Computed values

Calculations on a Sr-on-Ga substitution in β-Ga2O3 [C2/m, monoclinic] (Ga_oct site, q = -1, 1×10²⁰ defects cm⁻³, T = 300 K, RTA without phonon-electron scattering) with HSE06 (partly with r2SCAN force constants) + T-matrix and Boltzmann transport (remark: the same calculation in r2SCAN missed its lab check on dopants that give free carriers; the defect's scattering is probably a little low) yield a frequency below which phonons carry 50% of the heat of 2.0 THz and a MFP at the 50% point of the phonon thermal conductivity accumulation function of 59 nm.
Calculations on a S-on-N substitution neighboring a Zr-on-Al substitution in AlN (charge 0, spin 1, about C3v symmetry, nucleus: Zr with 4 N at 2.12 to 2.46 Å and 1 S at 2.43 Å, part of the defect and with the most spin) with HSE (remark: hardly checked against measurements for such a metal; the orbital term is left out, and may be large; the isotropic part lacks core polarization) yield an axial hyperfine parameter b of ⁹¹Zr (defined by A∥ = a + 2b) of -7.58 MHz.